With r2SCAN+rVV10, we obtain for a (11-2) slab of La2In2BiSb3 [Pm] a surface energy σ of 0.7 J/m². Calculations on SiTe [Cmc21] with r2SCAN+D4 yield a magnetization M of 0.0 Bohr magnetons per atom. Calculations on CaTiO3 [Pbcm] with DFT-r2SCAN yield a ΔE_f of -3.5 eV per atom. Experimentally, CaTiO3 (Pnma) has a formation enthalpy of -1660.6 kJ/mol (298 K). With PBEsol, with independent particles, we obtain for YBeSi [P63/mmc] (gap: HSE06, wavelength: 365, period: 100, width: 30, height: 150) a film n at 365 nm of 2.79 and an optical constant k of the film at 365 nm of 1.76. Calculations on Rb3KBa2Cu2 [P3m1] with DFT-r2SCAN yield a shear modulus μ of 2 GPa and a Young modulus of 6 GPa. With DFT-r2SCAN, we obtain for a (10-13) slab of MgAlB4 [P6/mmm] a surface energy σ of 2.2 J/m². Calculations on ZrWO4 [R-3m] with r2SCAN+U yield a largest local moment of 1.12 μB, a volume magnetization μ_0M of 0.00 T and an E(lowest non-FM order) − E(FM) of -2 meV per magnetic atom. Calculations on KPb4LaSe6 [I41/amd] (temperature: 600, bands: hse06, carriers: holes, doping: 19) with phonons at Γ and the response to a field (r2SCAN+rVV10) yield an ε_s (AMSET input) of 82.6 and a ħω_po of 18 meV. Calculations on KBa3Ta4O12 [Im-3m] with DFT-r2SCAN yield a mean atomic volume of 13 Å^3/atom. With Meep, on r2SCAN with the gap of HSE06, we obtain for NaNbSiO5 [P21/c] (gap: HSE06, wavelength: 193, period: 100, width: 30, height: 180) a wire-grid extinction ratio (ER) at λ = 193 nm of 51.0 dB and a wire grid polarizer transmission (193 nm) of 21 %. Calculations on Mo2Tc5Ge2 [I4/mmm] with DFT-r2SCAN yield an incompressibility of 272 GPa. With r2SCAN+rVV10, we obtain for NaIrSe2 [R-3m] a ΔE_f of -0.7 eV per atom. With DFT-r2SCAN, we obtain for MnFeCoAl2B2 [P2/m] a ΔE_f of -0.4 eV per atom. With PBE0, we obtain for RbTlEr4Ta2W4O24 [P21] (remark: 4f moments left out) a magnetization M of 0.0 Bohr magnetons per atom. With r2SCAN+rVV10, we obtain for a (411) slab of Hg4Sn23 [I-43m] (remark: may be polar) a surface energy σ of 0.7 J/m². Calculations on Li16Cu32GaGe3Si12 [Im-3m] with r2SCAN, from the optical spectrum yield a free-carrier plasma frequency ω_p of 5.92 eV. Calculations on BaSrSi [Pnma] (start: r²SCAN) with GW (G0W0 from r2SCAN) yield a calculated electronic band gap of 0.4 eV. Calculations on Tm2Au2Sn [P42/mnm] with DFT-r2SCAN yield a theoretical density of 12.68 g/cm³, a formation energy with respect to competing phases of 38 meV per atom and a density of states at the Fermi level of 0.27 per eV per atom. Calculations on Ag2MgSnTe4 [I-42m] (temperature: 300) with Boltzmann equation in PET-MAD, on a structure that the potential relaxed and DFT didn't yield an average κ_L at 300 K (MLIP, BTE) of 1.53 W m-1 K-1, a maximum directional lattice thermal conductivity κ_lat at T = 300 K (BTE with MLIP force constants) of 1.60 W m-1 K-1, a phonon thermal conductivity κ_ph in the direction where it is lowest, from the Boltzmann equation with an ML potential at 300 K of 1.40 W m-1 K-1, a highest-to-lowest directional ratio of lattice thermal conductivity κ_l at 300 K obtained by solving the BTE with a machine learning potential (MLP) of 1.15, an isotopically pure mean κ_L at 300 K (MLIP, BTE) of 1.55 W m-1 K-1 and a mean relative phonon linewidth at 300 K (BTE, machine-learning potential) of 3.62 %. With DFT-r2SCAN, we obtain for Sc2Pt2BiSb [F-43m] (temperature: 300, grain: 50) a max. principal κ_L (300 K, BTE, r2SCAN) of 7.67 W m-1 K-1, a direction-averaged phonon thermal conductivity of the isotopically pure crystal at 300 K from the Boltzmann transport equation with r2SCAN of 7.69 W m-1 K-1, a relative weight of four-phonon processes in the scattering of heat-conducting phonons at 300 K (r2SCAN Boltzmann transport) of 4.7 %, a mean free path above which phonons carry half of the heat at 300 K (Boltzmann transport, r²SCAN) of 117.8 nm, a BTE-calculated LTC along the a axis at 300 K using r2SCAN of 7.67 W m-1 K-1 and a r2SCAN lattice thermal conductivity κ_L in the b direction at 300 K from the phonon Boltzmann equation of 7.67 W m-1 K-1. Calculations on Ti2RuRh [Fm-3m] with DFT-PBEsol yield a theoretical density of 8.72 g/cm³, a formation energy with respect to competing phases of 18 meV per atom and a density of states at the Fermi level of 0.85 per eV per atom. Calculations on a (103) slab of LiTi2N3 [Immm] with DFT-r2SCAN yield a surface energy σ of 1.2 J/m². Calculations on Cs3BiSe3 [P213] with r2SCAN+rVV10 yield an incompressibility of 12 GPa. Calculations on ZrTa2C2 [Immm] with the Boltzmann equation for a metal (r2SCAN, scaled by Ziman's formula, with PBEsol's spin-orbit correction) yield an electrical resistivity due to phonon scattering at 77 K in the Ziman approximation, using r2SCAN with any correction for spin-orbit interaction of 2.56 uOhm cm.